Computed values

| crystal | space group | theory | density of states N(E) averaged over approximately EF ± 0.4 eV [states/eV per atom] |
|---|---|---|---|
| BaIn2Sb | P4mm, #99 | vdW-DF | 0.285 |